With transition-state theory on rev-vdW-DF2//r2SCAN+rVV10 (no better than guessing on published processes), we obtain for the initial uptake of bis(ethylcyclopentadienyl)ruthenium after the inhibitor butanethiol (100 Pa; a layer with a one-molecule gap in each cell wherever it stays) on wurtzite CoO(0001) with 5.7 bridging OH per nm² (a model of cobalt's native oxide) versus methylated amorphous SiO2 (a model of SiOCH), with 2.8 Si-CH3 and 1.4 OH per nm² (precursor at 10 Pa) (remark: this method missed its lab check on sticking probabilities; first steps on ideal surfaces, not a film's selectivity; one patch of a glass that a learned potential made; the limits are for a further step that takes 1 s or no time; the slab may have a lower form; this approach missed its lab check on selectivity; this method nearly closes the oxide's gap; uptake on SiOCH may be too high; uptake on oxidised Co may be too low) a lower limit of log10 of the uptake rate on oxidised Co over that on SiOCH (150 °C) of -19.1 and a upper limit of log10 of the uptake rate on oxidised Co over that on SiOCH (150 °C) of -16.2.